Simulation summary

bare (111) face of platinum, reaction C6H9* + H2O → hexyne + OH* at a full inhibitor layer of 3-hexyne (bound by hexyne → C6H9* + ½ H2; 3.0 per nm²), lateral cell area: 1.67 nm² | r2SCAN+rVV10 | H–C separation at the saddle point for the bond that forms: 1.31 Å | dTS(O–H) of the bond cleaved in the reaction: 1.30 Å | smallest of the 5 scissile carbon–platinum bond distances at the transition state: 2.00 Å | longest of the 5 scissile C–Pt bond lengths in the TS geometry: 2.35 Å | lower bound on the saddle-point imaginary frequency: 1275 1/cm | zero-point correction to the TS energy referenced to the separated reactants: -0.05 eV
OH-terminated monoclinic HfO2(-111) (2.3 terminal and 2.3 bridging OH nm⁻²), reaction O-H* + Ru(dmbd)(CO)3 → O-Ru(CO)3(dmbd·H)* (Ru(dmbd)(CO)3 = tricarbonyl(2,3-dimethylbutadiene)ruthenium), lateral cell area: 1.31 nm² | r2SCAN+rVV10 | H–C separation at the saddle point for the bond that forms: 1.15 Å | Ru–O separation at the saddle point for the bond that forms: 3.03 Å | dTS(O–H) of the bond cleaved in the reaction: 1.89 Å | lower bound on the saddle-point imaginary frequency: 54 1/cm